We ran HSE06 (relaxed in HSE06) on H_i in a-InGaZnO$_4$ (averaged across sites) (remark: a learned potential made the glass; not checked against measurements; the RPA puts such levels lower in energy; some of its traps are shallow in r2SCAN, and may ionise in a larger cell) and found that its (-/+) thermodynamic transition level below the conduction band edge is -0.66 eV and its E$_{CBM}$ − ε(+1/-1), with any energy-lowering hop made in each charge state is -0.67 eV.